- CuAg₂PS₄ (I4̄), n-type carriers: HSE06 + spin-orbit coupling Seebeck coefficient at room temperature and a carrier concentration of 1e+18 cm⁻³ -312 μV K⁻¹, Seebeck coefficient at room temperature and a carrier concentration of 1e+19 cm⁻³ -136 μV K⁻¹, Seebeck coefficient at room temperature and a carrier concentration of 1e+20 cm⁻³ -37 μV K⁻¹
- strontium gallium oxide (Sr₃Ga₄O₉) (P1̄), n-type carriers: HSE06 + spin-orbit coupling Seebeck coefficient at room temperature and a carrier concentration of 1e+18 cm⁻³ -371 μV K⁻¹, Seebeck coefficient at room temperature and a carrier concentration of 1e+19 cm⁻³ -183 μV K⁻¹, Seebeck coefficient at room temperature and a carrier concentration of 1e+20 cm⁻³ -54 μV K⁻¹
- β-ErLiO₂, hole transport: hybrid DFT (HSE06) Seebeck coefficient at room temperature and a carrier concentration of 1e+18 cm⁻³ 738 μV K⁻¹, Seebeck coefficient at room temperature and a carrier concentration of 1e+19 cm⁻³ 540 μV K⁻¹, Seebeck coefficient at room temperature and a carrier concentration of 1e+20 cm⁻³ 347 μV K⁻¹, Seebeck coefficient at room temperature and a carrier concentration of 1e+21 cm⁻³ 171 μV K⁻¹
- cassiterite (SnO₂), hole transport: HSE06 + spin-orbit coupling Seebeck coefficient at room temperature and a carrier concentration of 1e+18 cm⁻³ 538 μV K⁻¹, Seebeck coefficient at room temperature and a carrier concentration of 1e+19 cm⁻³ 342 μV K⁻¹, Seebeck coefficient at room temperature and a carrier concentration of 1e+20 cm⁻³ 162 μV K⁻¹, Seebeck coefficient at room temperature and a carrier concentration of 1e+21 cm⁻³ 52 μV K⁻¹
- magnesium zirconium oxide (MgZrO₃) (R3c), n-type carriers: HSE06 + spin-orbit coupling Seebeck coefficient at room temperature and a carrier concentration of 1e+18 cm⁻³ -750 μV K⁻¹, Seebeck coefficient at room temperature and a carrier concentration of 1e+19 cm⁻³ -552 μV K⁻¹, Seebeck coefficient at room temperature and a carrier concentration of 1e+20 cm⁻³ -355 μV K⁻¹, Seebeck coefficient at room temperature and a carrier concentration of 1e+21 cm⁻³ -167 μV K⁻¹
- Bi₆TeO₁₂ (R3̄), n-type carriers: r2SCAN + spin-orbit coupling Seebeck coefficient at room temperature and a carrier concentration of 1e+18 cm⁻³ -631 μV K⁻¹, Seebeck coefficient at room temperature and a carrier concentration of 1e+19 cm⁻³ -432 μV K⁻¹, Seebeck coefficient at room temperature and a carrier concentration of 1e+20 cm⁻³ -234 μV K⁻¹, Seebeck coefficient at room temperature and a carrier concentration of 1e+21 cm⁻³ -56 μV K⁻¹
- SiO₂ (P6₃22), hole transport: r2SCAN + spin-orbit coupling Seebeck coefficient at room temperature and a carrier concentration of 1e+18 cm⁻³ 702 μV K⁻¹, Seebeck coefficient at room temperature and a carrier concentration of 1e+19 cm⁻³ 505 μV K⁻¹, Seebeck coefficient at room temperature and a carrier concentration of 1e+20 cm⁻³ 313 μV K⁻¹, Seebeck coefficient at room temperature and a carrier concentration of 1e+21 cm⁻³ 152 μV K⁻¹
- C₆H₁₈O₈P₂Zn (C2/c), hole transport: r2SCAN + spin-orbit coupling Seebeck coefficient at room temperature and a carrier concentration of 1e+18 cm⁻³ 717 μV K⁻¹, Seebeck coefficient at room temperature and a carrier concentration of 1e+19 cm⁻³ 519 μV K⁻¹, Seebeck coefficient at room temperature and a carrier concentration of 1e+20 cm⁻³ 319 μV K⁻¹, Seebeck coefficient at room temperature and a carrier concentration of 1e+21 cm⁻³ 104 μV K⁻¹
- Na4OI2 (I4/mmm), electrons: HSE06 + spin-orbit coupling Seebeck coefficient at room temperature and a carrier concentration of 1e+18 cm⁻³ -334 μV K⁻¹, Seebeck coefficient at room temperature and a carrier concentration of 1e+19 cm⁻³ -152 μV K⁻¹, Seebeck coefficient at room temperature and a carrier concentration of 1e+20 cm⁻³ -41 μV K⁻¹
- borcarite (Ca₄Mg[B₄O₆(OH)₆](CO₃)₂), hole transport: r2SCAN + spin-orbit coupling (remark: The holes are so heavy that they may hop rather than move in bands, which the calculation assumes) Seebeck coefficient at room temperature and a carrier concentration of 1e+18 cm⁻³ 697 μV K⁻¹, Seebeck coefficient at room temperature and a carrier concentration of 1e+19 cm⁻³ 499 μV K⁻¹, Seebeck coefficient at room temperature and a carrier concentration of 1e+20 cm⁻³ 300 μV K⁻¹, Seebeck coefficient at room temperature and a carrier concentration of 1e+21 cm⁻³ 104 μV K⁻¹
- Al4GeS7 (Pmn21), electrons: HSE06 + spin-orbit coupling Seebeck coefficient at room temperature and a carrier concentration of 1e+18 cm⁻³ -552 μV K⁻¹, Seebeck coefficient at room temperature and a carrier concentration of 1e+19 cm⁻³ -357 μV K⁻¹, Seebeck coefficient at room temperature and a carrier concentration of 1e+20 cm⁻³ -179 μV K⁻¹, Seebeck coefficient at room temperature and a carrier concentration of 1e+21 cm⁻³ -67 μV K⁻¹
- CaSnTeO6 (P-31c), holes: r2SCAN + spin-orbit coupling Seebeck coefficient at room temperature and a carrier concentration of 1e+18 cm⁻³ 733 μV K⁻¹, Seebeck coefficient at room temperature and a carrier concentration of 1e+19 cm⁻³ 535 μV K⁻¹, Seebeck coefficient at room temperature and a carrier concentration of 1e+20 cm⁻³ 338 μV K⁻¹, Seebeck coefficient at room temperature and a carrier concentration of 1e+21 cm⁻³ 154 μV K⁻¹